Calculated properties

compound	symmetry	functional	refractive index for 589 nm light polarised normal to the c axis	refractive index along the c axis at 589 nm
BaFeRhO6	P312	r2SCAN+U shifted to the HSE06 gap	3.08	2.84